r2SCAN meta-GGA run on B3 beryllium telluride, (110) surface, BeTe termination above BeTe finished: outward displacement of the outermost Be atoms relative to the slab centre = -0.48 Å, outward displacement of the outermost Te atoms relative to the slab centre = 0.14 Å
r2SCAN+U run on MnMgSi2O6 (C2/c), (001) surface, O termination above O and SiO finished: outward displacement of the outermost O atoms relative to the slab centre = -0.42 Å
r2SCAN+U run on strontium cobalt tungstate (P21/c), (10-1) surface, O termination above O and O finished: outward displacement of the outermost O atoms relative to the slab centre = -0.18 Å
r2SCAN+rVV10 run on CdC12N2H10Br2 (P-1), (100) surface, Br termination above H finished: outward displacement of the outermost Br atoms relative to the slab centre = 0.12 Å